Calculated properties

compound; case; method; remark; result
atomic Al adsorbed on Al/Rh-terminated RhAl(110) precovered with 5.9 Cl per nm²; cell cross-section 1.01 nm^2; rev-vdW-DF2; an adsorbed state may be short-lived; "net Bader charge on the adsorbate 1.09 e; work function change on adsorption -0.39 eV; highest harmonic wavenumber of the adsorbate 275 cm-1"
N2H4/bixbyite-In2O3(111) (clean surface); coverage 0.56 × 10¹⁴ cm⁻², molecular state; r²SCAN+rVV10; -; "net Bader charge on the adsorbate 0.14 e; vacuum level shift on adsorption -0.73 eV"